Relaxed structures from a DFT study of atomic H adsorbed on Si-terminated tetragonal WSi2(112) precovered with 5.6 I per nm²

They can include metastable forms and reference structures, such as a clean host or a free molecule. Learned potentials proposed many of the starting structures, and made any amorphous part.

A slab (I7Si60W24), relaxed in rev-vdW-DF2 with the first 48 atoms held:
91
Lattice="12.8777 0 0 -3.2607 9.6582 0 0 0 25" pbc="T T F"
Si 3.079 3.092 6
Si 9.518 3.092 6
Si -0.154 6.311 6
Si 6.285 6.311 6
Si 3.051 9.531 6
Si 9.49 9.531 6
Si 5.51 2.3 6.67
Si 11.949 2.3 6.67
Si 2.276 5.519 6.67
Si 8.715 5.519 6.67
Si -0.957 8.739 6.67
Si 5.482 8.739 6.67
W 1.479 1.485 7.322
W 7.918 1.485 7.322
W 4.685 4.705 7.322
W 11.124 4.705 7.322
W 1.451 7.924 7.322
W 7.89 7.924 7.322
Si 3.887 0.671 7.973
Si 10.326 0.671 7.973
Si 0.654 3.89 7.973
Si 7.093 3.89 7.973
Si 3.86 7.109 7.973
Si 10.299 7.109 7.973
Si 3.085 3.098 8.643
Si 9.524 3.098 8.643
Si -0.148 6.317 8.643
Si 6.29 6.317 8.643
Si 3.057 9.537 8.643
Si 9.496 9.537 8.643
W 5.493 2.283 9.294
W 11.932 2.283 9.294
W 2.26 5.503 9.294
W 8.699 5.503 9.294
W -0.973 8.722 9.294
W 5.465 8.722 9.294
Si 1.462 1.468 9.946
Si 7.901 1.468 9.946
Si 4.668 4.688 9.946
Si 11.107 4.688 9.946
Si 1.435 7.907 9.946
Si 7.874 7.907 9.946
Si 3.893 0.676 10.616
Si 10.332 0.676 10.616
Si 0.66 3.896 10.616
Si 7.099 3.896 10.616
Si 3.866 7.115 10.616
Si 10.304 7.115 10.616
W -0.158 6.313 11.245
W 6.288 6.318 11.249
W 3.085 3.078 11.261
W 9.53 3.094 11.268
W 3.036 9.536 11.275
W 9.495 9.531 11.251
Si 5.497 2.294 11.885
Si 11.956 2.301 11.897
Si 2.239 5.523 11.907
Si 8.719 5.507 11.882
Si 5.498 8.739 11.876
Si -1.014 8.777 11.878
Si 11.136 4.708 12.675
Si 1.534 7.865 12.663
Si 1.446 1.444 12.812
Si 7.92 1.464 12.8
Si 4.676 4.676 12.766
Si 7.868 7.893 12.768
W 10.358 0.684 13.139
W 7.114 3.913 13.124
W 3.912 7.131 13.142
W 0.683 3.915 13.179
W 10.298 7.099 13.164
W 3.93 0.728 13.258
Si 3.075 3.059 13.842
Si 9.518 3.067 13.882
Si 6.254 6.267 13.863
Si 9.464 9.416 13.9
Si 3.079 9.474 13.882
Si -0.392 8.069 14.083
Si -0.708 2.143 14.502
Si 5.803 2.25 14.488
Si 2.623 5.372 14.505
Si 8.66 5.602 14.5
Si -0.475 5.765 14.526
Si 5.577 8.777 14.496
I 3.215 0.032 16.023
I 8.172 5.775 16.948
I -0.579 1.776 16.982
I 5.95 2.323 16.974
I 2.981 5.266 16.966
I -0.894 5.744 16.989
I 5.474 8.854 16.979

A slab (I7Si60W24), relaxed in rev-vdW-DF2 with the first 48 atoms held:
91
Lattice="12.8777 0 0 -3.2607 9.6582 0 0 0 25" pbc="T T F"
Si 3.079 3.092 6
Si 9.518 3.092 6
Si -0.154 6.311 6
Si 6.285 6.311 6
Si 3.051 9.531 6
Si 9.49 9.531 6
Si 5.51 2.3 6.67
Si 11.949 2.3 6.67
Si 2.276 5.519 6.67
Si 8.715 5.519 6.67
Si -0.957 8.739 6.67
Si 5.482 8.739 6.67
W 1.479 1.485 7.322
W 7.918 1.485 7.322
W 4.685 4.705 7.322
W 11.124 4.705 7.322
W 1.451 7.924 7.322
W 7.89 7.924 7.322
Si 3.887 0.671 7.973
Si 10.326 0.671 7.973
Si 0.654 3.89 7.973
Si 7.093 3.89 7.973
Si 3.86 7.109 7.973
Si 10.299 7.109 7.973
Si 3.085 3.098 8.643
Si 9.524 3.098 8.643
Si -0.148 6.317 8.643
Si 6.29 6.317 8.643
Si 3.057 9.537 8.643
Si 9.496 9.537 8.643
W 5.493 2.283 9.294
W 11.932 2.283 9.294
W 2.26 5.503 9.294
W 8.699 5.503 9.294
W -0.973 8.722 9.294
W 5.465 8.722 9.294
Si 1.462 1.468 9.946
Si 7.901 1.468 9.946
Si 4.668 4.688 9.946
Si 11.107 4.688 9.946
Si 1.435 7.907 9.946
Si 7.874 7.907 9.946
Si 3.893 0.676 10.616
Si 10.332 0.676 10.616
Si 0.66 3.896 10.616
Si 7.099 3.896 10.616
Si 3.866 7.115 10.616
Si 10.304 7.115 10.616
W 3.084 3.099 11.275
W 9.525 3.102 11.262
W -0.144 6.305 11.295
W 6.279 6.308 11.27
W 3.05 9.531 11.25
W 9.493 9.538 11.263
Si 5.514 2.291 11.887
Si 11.943 2.309 11.882
Si 8.717 5.511 11.879
Si -0.949 8.749 11.884
Si 5.472 8.748 11.873
Si 2.256 5.508 12.003
Si 4.731 4.663 12.611
Si 1.449 1.473 12.715
Si 7.851 7.904 12.749
Si 7.894 1.443 12.779
Si 11.088 4.684 12.807
Si 1.483 7.939 12.762
W 10.341 0.687 13.134
W 10.271 7.147 13.13
W 3.91 0.728 13.151
W 0.645 3.834 13.187
W 7.13 3.899 13.153
W 3.931 7.139 13.164
Si -0.312 6.596 13.83
Si 9.488 3.033 13.872
Si 3.031 3.055 13.899
Si 6.297 6.247 13.883
Si 3.052 9.45 13.881
Si 9.443 9.479 13.866
Si 5.799 2.134 14.505
Si 12.005 2.204 14.496
Si 8.808 5.538 14.496
Si 5.724 8.66 14.49
Si -1.057 9.007 14.52
Si 3.476 5.302 14.754
I 0.555 5.217 15.758
I 6.095 1.643 16.952
I 11.949 2.04 17.002
I 8.892 5.393 16.984
I 5.914 8.6 16.967
I -1.002 8.846 17.012
I 4.168 5.005 17.132

A slab (I7Si60W24), relaxed in rev-vdW-DF2 with the first 48 atoms held:
91
Lattice="12.8777 0 0 -3.2607 9.6582 0 0 0 25" pbc="T T F"
Si 3.079 3.092 6
Si 9.518 3.092 6
Si -0.154 6.311 6
Si 6.285 6.311 6
Si 3.051 9.531 6
Si 9.49 9.531 6
Si 5.51 2.3 6.67
Si 11.949 2.3 6.67
Si 2.276 5.519 6.67
Si 8.715 5.519 6.67
Si -0.957 8.739 6.67
Si 5.482 8.739 6.67
W 1.479 1.485 7.322
W 7.918 1.485 7.322
W 4.685 4.705 7.322
W 11.124 4.705 7.322
W 1.451 7.924 7.322
W 7.89 7.924 7.322
Si 3.887 0.671 7.973
Si 10.326 0.671 7.973
Si 0.654 3.89 7.973
Si 7.093 3.89 7.973
Si 3.86 7.109 7.973
Si 10.299 7.109 7.973
Si 3.085 3.098 8.643
Si 9.524 3.098 8.643
Si -0.148 6.317 8.643
Si 6.29 6.317 8.643
Si 3.057 9.537 8.643
Si 9.496 9.537 8.643
W 5.493 2.283 9.294
W 11.932 2.283 9.294
W 2.26 5.503 9.294
W 8.699 5.503 9.294
W -0.973 8.722 9.294
W 5.465 8.722 9.294
Si 1.462 1.468 9.946
Si 7.901 1.468 9.946
Si 4.668 4.688 9.946
Si 11.107 4.688 9.946
Si 1.435 7.907 9.946
Si 7.874 7.907 9.946
Si 3.893 0.676 10.616
Si 10.332 0.676 10.616
Si 0.66 3.896 10.616
Si 7.099 3.896 10.616
Si 3.866 7.115 10.616
Si 10.304 7.115 10.616
W 3.082 3.09 11.274
W 9.519 3.101 11.251
W -0.163 6.318 11.285
W 6.285 6.317 11.256
W 3.057 9.53 11.262
W 9.495 9.531 11.279
Si 5.519 2.293 11.875
Si 11.93 2.305 11.883
Si 2.278 5.532 11.885
Si 8.719 5.522 11.884
Si 5.491 8.738 11.881
Si -0.965 8.713 11.995
Si 1.45 1.507 12.602
Si 4.68 4.684 12.728
Si 7.899 1.457 12.759
Si 11.084 4.675 12.806
Si 7.848 7.898 12.763
Si 1.453 7.954 12.798
W 0.682 3.88 13.139
W 7.108 3.905 13.134
W 3.894 7.132 13.143
W 3.925 0.737 13.165
W 10.363 0.698 13.157
W 10.246 7.101 13.184
Si 0.076 6.171 13.828
Si 3.05 3.075 13.878
Si 9.43 3.073 13.867
Si 6.193 6.29 13.867
Si 3.023 9.509 13.884
Si 9.451 9.483 13.902
Si 5.592 2.367 14.493
Si 11.819 2.527 14.492
Si 2.521 5.431 14.517
Si 8.5 5.719 14.491
Si 5.455 8.91 14.509
Si 2.089 0.268 14.766
I -1.288 7.029 15.783
I 11.274 2.89 16.929
I 5.671 2.398 16.976
I 2.384 5.491 17.009
I 8.244 5.807 16.989
I 5.364 8.877 16.998
I 1.833 1.042 17.124

A slab (I7Si60W24), relaxed in rev-vdW-DF2 with the first 48 atoms held:
91
Lattice="12.8777 0 0 -3.2607 9.6582 0 0 0 25" pbc="T T F"
Si 3.079 3.092 6
Si 9.518 3.092 6
Si -0.154 6.311 6
Si 6.285 6.311 6
Si 3.051 9.531 6
Si 9.49 9.531 6
Si 5.51 2.3 6.67
Si 11.949 2.3 6.67
Si 2.276 5.519 6.67
Si 8.715 5.519 6.67
Si -0.957 8.739 6.67
Si 5.482 8.739 6.67
W 1.479 1.485 7.322
W 7.918 1.485 7.322
W 4.685 4.705 7.322
W 11.124 4.705 7.322
W 1.451 7.924 7.322
W 7.89 7.924 7.322
Si 3.887 0.671 7.973
Si 10.326 0.671 7.973
Si 0.654 3.89 7.973
Si 7.093 3.89 7.973
Si 3.86 7.109 7.973
Si 10.299 7.109 7.973
Si 3.085 3.098 8.643
Si 9.524 3.098 8.643
Si -0.148 6.317 8.643
Si 6.29 6.317 8.643
Si 3.057 9.537 8.643
Si 9.496 9.537 8.643
W 5.493 2.283 9.294
W 11.932 2.283 9.294
W 2.26 5.503 9.294
W 8.699 5.503 9.294
W -0.973 8.722 9.294
W 5.465 8.722 9.294
Si 1.462 1.468 9.946
Si 7.901 1.468 9.946
Si 4.668 4.688 9.946
Si 11.107 4.688 9.946
Si 1.435 7.907 9.946
Si 7.874 7.907 9.946
Si 3.893 0.676 10.616
Si 10.332 0.676 10.616
Si 0.66 3.896 10.616
Si 7.099 3.896 10.616
Si 3.866 7.115 10.616
Si 10.304 7.115 10.616
W 3.054 9.521 11.248
W 3.092 3.104 11.309
W 9.514 3.097 11.26
W -0.144 6.324 11.303
W 6.282 6.31 11.255
W 9.483 9.535 11.251
Si 5.496 2.298 11.906
Si 11.938 2.293 11.894
Si 2.27 5.514 11.917
Si 8.702 5.52 11.888
Si -0.957 8.717 11.91
Si 5.481 8.742 11.881
Si 1.405 1.435 12.673
Si 4.705 4.706 12.671
Si 11.062 4.652 12.68
Si 1.448 7.94 12.665
Si 7.892 1.439 12.775
Si 7.863 7.891 12.766
W 3.896 7.135 13.143
W 3.91 0.696 13.159
W 10.339 0.69 13.155
W 0.684 3.927 13.174
W 7.125 3.905 13.154
W 10.306 7.133 13.155
Si 9.469 3.056 13.887
Si 6.241 6.242 13.868
Si 3.018 9.419 13.867
Si 9.392 9.524 13.883
Si 2.863 2.857 13.986
Si -0.399 6.122 13.976
Si 5.877 2.086 14.496
Si 11.871 2.522 14.538
Si 8.735 5.614 14.522
Si 5.657 8.676 14.502
Si -1.164 9.097 14.505
Si 2.384 5.626 14.559
I 3.689 4.222 16.383
I 0.974 6.882 16.405
I 6.137 1.612 16.966
I 11.663 2.569 17.022
I 8.679 5.528 17.007
I 5.701 8.448 16.987
I -1.611 9.384 16.977

A slab (HI7Si60W24), relaxed in rev-vdW-DF2 with the first 48 atoms held:
92
Lattice="12.8777 0 0 -3.2607 9.6582 0 0 0 25" pbc="T T F"
Si 3.079 3.092 6
Si 9.518 3.092 6
Si -0.154 6.311 6
Si 6.285 6.311 6
Si 3.051 9.531 6
Si 9.49 9.531 6
Si 5.51 2.3 6.67
Si 11.949 2.3 6.67
Si 2.276 5.519 6.67
Si 8.715 5.519 6.67
Si -0.957 8.739 6.67
Si 5.482 8.739 6.67
W 1.479 1.485 7.322
W 7.918 1.485 7.322
W 4.685 4.705 7.322
W 11.124 4.705 7.322
W 1.451 7.924 7.322
W 7.89 7.924 7.322
Si 3.887 0.671 7.973
Si 10.326 0.671 7.973
Si 0.654 3.89 7.973
Si 7.093 3.89 7.973
Si 3.86 7.109 7.973
Si 10.299 7.109 7.973
Si 3.085 3.098 8.643
Si 9.524 3.098 8.643
Si -0.148 6.317 8.643
Si 6.29 6.317 8.643
Si 3.057 9.537 8.643
Si 9.496 9.537 8.643
W 5.493 2.283 9.294
W 11.932 2.283 9.294
W 2.26 5.503 9.294
W 8.699 5.503 9.294
W -0.973 8.722 9.294
W 5.465 8.722 9.294
Si 1.462 1.468 9.946
Si 7.901 1.468 9.946
Si 4.668 4.688 9.946
Si 11.107 4.688 9.946
Si 1.435 7.907 9.946
Si 7.874 7.907 9.946
Si 3.893 0.676 10.616
Si 10.332 0.676 10.616
Si 0.66 3.896 10.616
Si 7.099 3.896 10.616
Si 3.866 7.115 10.616
Si 10.304 7.115 10.616
W 3.062 3.094 11.277
W 9.524 3.076 11.251
W -0.148 6.294 11.261
W 6.298 6.321 11.275
W 3.06 9.536 11.252
W 9.472 9.539 11.256
Si 5.525 2.299 11.873
Si 11.886 2.33 11.886
Si 2.264 5.505 11.886
Si 8.726 5.523 11.893
Si -0.993 8.737 11.906
Si 5.479 8.735 11.886
Si 1.573 1.423 12.646
Si 7.915 7.924 12.699
Si 7.882 1.448 12.791
Si 4.683 4.679 12.806
Si 11.105 4.668 12.795
Si 1.441 7.891 12.757
W 3.94 0.688 13.139
W 7.122 3.903 13.139
W 3.874 7.124 13.118
W 10.333 7.128 13.179
W 10.313 0.665 13.27
W 0.7 3.943 13.259
Si -0.155 6.274 13.843
Si 3.109 3.025 13.886
Si 9.49 3.03 13.854
Si 6.298 6.274 13.885
Si 3.022 9.473 13.864
Si -0.328 1.62 14.09
Si 5.62 2.304 14.484
Si 8.964 5.363 14.515
Si 2.576 5.453 14.489
Si -0.591 8.585 14.504
Si 5.459 8.703 14.503
Si 9.235 8.988 14.546
H 10.1 0.786 14.993
I -0.065 3.269 16.014
I 4.982 8.87 16.946
I 5.578 2.362 16.968
I 9.035 4.988 16.993
I 2.749 5.47 16.976
I -0.191 8.446 16.959
I 8.816 8.948 17.012

A slab (HI7Si60W24), relaxed in rev-vdW-DF2 with the first 48 atoms held:
92
Lattice="12.8777 0 0 -3.2607 9.6582 0 0 0 25" pbc="T T F"
Si 3.079 3.092 6
Si 9.518 3.092 6
Si -0.154 6.311 6
Si 6.285 6.311 6
Si 3.051 9.531 6
Si 9.49 9.531 6
Si 5.51 2.3 6.67
Si 11.949 2.3 6.67
Si 2.276 5.519 6.67
Si 8.715 5.519 6.67
Si -0.957 8.739 6.67
Si 5.482 8.739 6.67
W 1.479 1.485 7.322
W 7.918 1.485 7.322
W 4.685 4.705 7.322
W 11.124 4.705 7.322
W 1.451 7.924 7.322
W 7.89 7.924 7.322
Si 3.887 0.671 7.973
Si 10.326 0.671 7.973
Si 0.654 3.89 7.973
Si 7.093 3.89 7.973
Si 3.86 7.109 7.973
Si 10.299 7.109 7.973
Si 3.085 3.098 8.643
Si 9.524 3.098 8.643
Si -0.148 6.317 8.643
Si 6.29 6.317 8.643
Si 3.057 9.537 8.643
Si 9.496 9.537 8.643
W 5.493 2.283 9.294
W 11.932 2.283 9.294
W 2.26 5.503 9.294
W 8.699 5.503 9.294
W -0.973 8.722 9.294
W 5.465 8.722 9.294
Si 1.462 1.468 9.946
Si 7.901 1.468 9.946
Si 4.668 4.688 9.946
Si 11.107 4.688 9.946
Si 1.435 7.907 9.946
Si 7.874 7.907 9.946
Si 3.893 0.676 10.616
Si 10.332 0.676 10.616
Si 0.66 3.896 10.616
Si 7.099 3.896 10.616
Si 3.866 7.115 10.616
Si 10.304 7.115 10.616
W 3.082 3.09 11.276
W 9.525 3.082 11.265
W -0.164 6.319 11.282
W 6.284 6.322 11.258
W 3.065 9.529 11.268
W 9.475 9.538 11.289
Si 5.518 2.292 11.873
Si 11.932 2.297 11.888
Si 2.274 5.531 11.883
Si 8.717 5.528 11.879
Si 5.493 8.735 11.882
Si -0.963 8.713 11.995
Si 1.447 1.512 12.605
Si 4.677 4.685 12.718
Si 7.895 1.469 12.761
Si 11.086 4.683 12.799
Si 1.448 7.949 12.791
Si 7.845 7.895 12.789
W 0.686 3.89 13.138
W 7.108 3.908 13.134
W 3.888 7.125 13.136
W 3.922 0.739 13.165
W 10.251 7.102 13.178
W 10.369 0.697 13.267
Si 0.065 6.178 13.827
Si 3.051 3.082 13.879
Si 9.427 3.105 13.879
Si 6.186 6.283 13.868
Si 3.001 9.519 13.881
Si 9.473 9.476 13.896
Si 5.563 2.397 14.488
Si 11.785 2.652 14.506
Si 2.512 5.436 14.516
Si 8.497 5.739 14.488
Si 5.363 8.909 14.501
Si 2.09 0.29 14.775
H 10.125 0.549 14.988
I -1.288 7.053 15.782
I 5.676 2.415 16.969
I 11.284 2.937 16.957
I 2.349 5.478 17.008
I 8.239 5.838 16.985
I 5.249 8.811 16.985
I 1.831 1.064 17.131

A slab (HI7Si60W24), relaxed in rev-vdW-DF2 with the first 48 atoms held:
92
Lattice="12.8777 0 0 -3.2607 9.6582 0 0 0 25" pbc="T T F"
Si 3.079 3.092 6
Si 9.518 3.092 6
Si -0.154 6.311 6
Si 6.285 6.311 6
Si 3.051 9.531 6
Si 9.49 9.531 6
Si 5.51 2.3 6.67
Si 11.949 2.3 6.67
Si 2.276 5.519 6.67
Si 8.715 5.519 6.67
Si -0.957 8.739 6.67
Si 5.482 8.739 6.67
W 1.479 1.485 7.322
W 7.918 1.485 7.322
W 4.685 4.705 7.322
W 11.124 4.705 7.322
W 1.451 7.924 7.322
W 7.89 7.924 7.322
Si 3.887 0.671 7.973
Si 10.326 0.671 7.973
Si 0.654 3.89 7.973
Si 7.093 3.89 7.973
Si 3.86 7.109 7.973
Si 10.299 7.109 7.973
Si 3.085 3.098 8.643
Si 9.524 3.098 8.643
Si -0.148 6.317 8.643
Si 6.29 6.317 8.643
Si 3.057 9.537 8.643
Si 9.496 9.537 8.643
W 5.493 2.283 9.294
W 11.932 2.283 9.294
W 2.26 5.503 9.294
W 8.699 5.503 9.294
W -0.973 8.722 9.294
W 5.465 8.722 9.294
Si 1.462 1.468 9.946
Si 7.901 1.468 9.946
Si 4.668 4.688 9.946
Si 11.107 4.688 9.946
Si 1.435 7.907 9.946
Si 7.874 7.907 9.946
Si 3.893 0.676 10.616
Si 10.332 0.676 10.616
Si 0.66 3.896 10.616
Si 7.099 3.896 10.616
Si 3.866 7.115 10.616
Si 10.304 7.115 10.616
W -0.16 6.314 11.246
W 3.085 3.074 11.261
W 9.534 3.079 11.279
W 6.29 6.324 11.251
W 3.041 9.533 11.277
W 9.478 9.535 11.26
Si 5.498 2.29 11.882
Si 11.946 2.304 11.904
Si 2.241 5.522 11.904
Si 8.714 5.518 11.879
Si 5.5 8.739 11.88
Si -1.013 8.775 11.874
Si 11.142 4.701 12.681
Si 1.535 7.861 12.662
Si 1.461 1.446 12.788
Si 7.921 1.473 12.806
Si 4.672 4.675 12.775
Si 7.877 7.888 12.778
W 7.11 3.914 13.117
W 3.907 7.126 13.136
W 10.36 0.69 13.246
W 0.695 3.921 13.174
W 10.303 7.099 13.166
W 3.929 0.726 13.255
Si 3.077 3.056 13.848
Si 9.521 3.09 13.902
Si 6.273 6.256 13.859
Si 9.508 9.413 13.901
Si 3.073 9.475 13.877
Si -0.388 8.068 14.08
Si -0.548 2.096 14.509
Si 5.802 2.244 14.478
Si 2.621 5.374 14.5
Si 8.755 5.498 14.5
Si -0.465 5.76 14.528
Si 5.544 8.737 14.497
H 10.315 0.396 14.963
I 3.234 0.022 16.025
I 8.202 5.75 16.932
I -0.49 1.777 16.994
I 5.994 2.303 16.961
I 2.986 5.187 16.959
I -0.872 5.749 16.995
I 5.374 8.747 16.976

A slab (HI7Si60W24), relaxed in rev-vdW-DF2 with the first 48 atoms held:
92
Lattice="12.8777 0 0 -3.2607 9.6582 0 0 0 25" pbc="T T F"
Si 3.079 3.092 6
Si 9.518 3.092 6
Si -0.154 6.311 6
Si 6.285 6.311 6
Si 3.051 9.531 6
Si 9.49 9.531 6
Si 5.51 2.3 6.67
Si 11.949 2.3 6.67
Si 2.276 5.519 6.67
Si 8.715 5.519 6.67
Si -0.957 8.739 6.67
Si 5.482 8.739 6.67
W 1.479 1.485 7.322
W 7.918 1.485 7.322
W 4.685 4.705 7.322
W 11.124 4.705 7.322
W 1.451 7.924 7.322
W 7.89 7.924 7.322
Si 3.887 0.671 7.973
Si 10.326 0.671 7.973
Si 0.654 3.89 7.973
Si 7.093 3.89 7.973
Si 3.86 7.109 7.973
Si 10.299 7.109 7.973
Si 3.085 3.098 8.643
Si 9.524 3.098 8.643
Si -0.148 6.317 8.643
Si 6.29 6.317 8.643
Si 3.057 9.537 8.643
Si 9.496 9.537 8.643
W 5.493 2.283 9.294
W 11.932 2.283 9.294
W 2.26 5.503 9.294
W 8.699 5.503 9.294
W -0.973 8.722 9.294
W 5.465 8.722 9.294
Si 1.462 1.468 9.946
Si 7.901 1.468 9.946
Si 4.668 4.688 9.946
Si 11.107 4.688 9.946
Si 1.435 7.907 9.946
Si 7.874 7.907 9.946
Si 3.893 0.676 10.616
Si 10.332 0.676 10.616
Si 0.66 3.896 10.616
Si 7.099 3.896 10.616
Si 3.866 7.115 10.616
Si 10.304 7.115 10.616
W 3.091 3.086 11.293
W 9.52 3.072 11.279
W -0.153 6.318 11.265
W 6.283 6.319 11.255
W 3.061 9.535 11.278
W 9.48 9.545 11.276
Si 11.947 2.293 11.878
Si 2.282 5.528 11.883
Si 8.706 5.53 11.874
Si -0.956 8.746 11.88
Si 5.484 8.733 11.888
Si 5.49 2.286 11.999
Si 7.963 1.442 12.619
Si 4.709 4.713 12.747
Si 11.096 4.689 12.744
Si 1.42 7.906 12.719
Si 1.447 1.461 12.808
Si 7.878 7.876 12.785
W 0.633 3.928 13.128
W 10.316 7.13 13.137
W 3.88 7.162 13.146
W 3.881 0.614 13.186
W 10.361 0.691 13.241
W 7.165 3.913 13.156
Si 2.928 3.371 13.831
Si 9.542 3.06 13.872
Si 6.292 6.191 13.874
Si -0.2 6.259 13.871
Si 3 9.491 13.897
Si 9.49 9.476 13.889
Si -0.735 2.276 14.506
Si 9.011 5.409 14.497
Si 2.183 5.782 14.518
Si 5.78 8.474 14.49
Si -0.898 8.652 14.498
Si 6.702 2.082 14.745
H 9.961 0.439 14.944
I 3.787 1.998 15.766
I 6.02 8.019 16.94
I -0.717 2.173 16.993
I 9.151 5.387 16.977
I 2.22 5.616 17.011
I -0.953 8.478 17.004
I 7.41 1.774 17.12

A slab (HI7Si60W24), relaxed in rev-vdW-DF2 with the first 48 atoms held:
92
Lattice="12.8777 0 0 -3.2607 9.6582 0 0 0 25" pbc="T T F"
Si 3.079 3.092 6
Si 9.518 3.092 6
Si -0.154 6.311 6
Si 6.285 6.311 6
Si 3.051 9.531 6
Si 9.49 9.531 6
Si 5.51 2.3 6.67
Si 11.949 2.3 6.67
Si 2.276 5.519 6.67
Si 8.715 5.519 6.67
Si -0.957 8.739 6.67
Si 5.482 8.739 6.67
W 1.479 1.485 7.322
W 7.918 1.485 7.322
W 4.685 4.705 7.322
W 11.124 4.705 7.322
W 1.451 7.924 7.322
W 7.89 7.924 7.322
Si 3.887 0.671 7.973
Si 10.326 0.671 7.973
Si 0.654 3.89 7.973
Si 7.093 3.89 7.973
Si 3.86 7.109 7.973
Si 10.299 7.109 7.973
Si 3.085 3.098 8.643
Si 9.524 3.098 8.643
Si -0.148 6.317 8.643
Si 6.29 6.317 8.643
Si 3.057 9.537 8.643
Si 9.496 9.537 8.643
W 5.493 2.283 9.294
W 11.932 2.283 9.294
W 2.26 5.503 9.294
W 8.699 5.503 9.294
W -0.973 8.722 9.294
W 5.465 8.722 9.294
Si 1.462 1.468 9.946
Si 7.901 1.468 9.946
Si 4.668 4.688 9.946
Si 11.107 4.688 9.946
Si 1.435 7.907 9.946
Si 7.874 7.907 9.946
Si 3.893 0.676 10.616
Si 10.332 0.676 10.616
Si 0.66 3.896 10.616
Si 7.099 3.896 10.616
Si 3.866 7.115 10.616
Si 10.304 7.115 10.616
W -0.16 6.314 11.247
W 3.085 3.074 11.261
W 9.535 3.078 11.278
W 6.291 6.324 11.251
W 3.041 9.533 11.276
W 9.478 9.535 11.259
Si 5.498 2.29 11.882
Si 11.946 2.303 11.903
Si 2.241 5.522 11.904
Si 8.714 5.518 11.879
Si 5.5 8.739 11.879
Si -1.013 8.775 11.874
Si 11.143 4.7 12.681
Si 1.535 7.861 12.662
Si 1.46 1.446 12.79
Si 7.922 1.471 12.807
Si 4.673 4.675 12.775
Si 7.877 7.887 12.778
W 7.111 3.913 13.117
W 3.908 7.127 13.136
W 10.361 0.69 13.244
W 0.694 3.921 13.174
W 10.303 7.098 13.167
W 3.928 0.726 13.255
Si 3.078 3.056 13.848
Si 9.523 3.087 13.901
Si 6.275 6.253 13.86
Si 9.508 9.413 13.9
Si 3.074 9.474 13.877
Si -0.387 8.067 14.079
Si -0.548 2.096 14.51
Si 5.808 2.238 14.479
Si 2.62 5.375 14.501
Si 8.762 5.491 14.5
Si -0.467 5.76 14.53
Si 5.557 8.725 14.495
H 10.31 0.391 14.962
I 3.23 0.023 16.024
I 8.208 5.74 16.931
I -0.493 1.778 16.995
I 6 2.297 16.961
I 2.986 5.18 16.959
I -0.869 5.751 16.998
I 5.38 8.738 16.974
